Simulation summary

We ran PBE on tetragonal InScY2N4 [I4/mmm, #139] and found that its mean atomic volume is 13.6 A^3/atom.
When tetragonal Ti2SrBaO6 [I4mm, #107] is calculated with rigid-ion Morse (force field) (remark: doubtful), the mean atomic volume is 12.5 A^3/atom.
When orthorhombic Al3Ga2Sb5 [Imm2, #44] is calculated with PET-OMat-S (machine-learned potential), the mean atomic volume is 30.2 A^3/atom.
We ran revPBE on Co2HfSi2 [I4/mmm] and found that its mean atomic volume is 13.6 A^3/atom.
When hexagonal Ni2SeS [P-6m2, #187] is calculated with SevenNet-0 (machine-learned potential), the mean atomic volume is 14.1 A^3/atom.
We ran rigid-ion Morse (force field) on tetragonal TiZrSr2O6 [P4/mmm, #123] and found that its mean atomic volume is 13.2 A^3/atom.
We ran r²SCAN on orthorhombic GaInPAs [Pmc21, #26] and found that its mean atomic volume is 24.1 A^3/atom.
We ran PET-OMat-S (machine-learned potential) on triclinic W2CdZn5N8 [P1, #1] and found that its mean atomic volume is 13.1 A^3/atom.